formula  symmetry  case  method  remark  result
Sc5RhAu4  P4/mmm, No. 123  neutral Sc antisite on the Au site (8-fold site), supercell size: 40 atoms  r2SCAN+SOC  -  density of states within about 0.4 eV of the Fermi level 0.713 states/eV per atom
Zr2TiSnTe8  P2/m, No. 10  -  HSE06+D3(BJ)  -  density of states within about 0.4 eV of the Fermi level 0.300 states/eV per atom
YNbO4  P2/c, No. 13  neutral Nb self-interstitial, supercell size: 24 atoms, reference: pure elements  DFT (r2SCAN)  -  formation energy 3.14 eV
(110) VWFe2 surface  P4/mmm, No. 123  7.8 Å thick layer  PET-OMat-S (machine-learned potential)  -  surface energy 2.80 J/m²
Y2Sc4AlN7  R-3m, No. 166  neutral Li interstitial, supercell size: 42 atoms, reference: pure elements  DFT-PBEsol  -  formation energy 1.80 eV
Rb2PdH4  I4/mmm  (100) surface, 9.0 Å film  AM05  -  calculated smallest direct gap 2.838 eV
AgCuHgGeSe4  I-4, No. 82  Ga substituting for Hg, 1 in every 4 substituted  DFT-PBEsol  -  substitution energy -0.31 eV
TaW2SnS8  -  neutral S vacancy (next to 2 Sn and 1 W) in a sheet, 36-atom cell  hybrid DFT (HSE06)  doubtful  work function 5.59 eV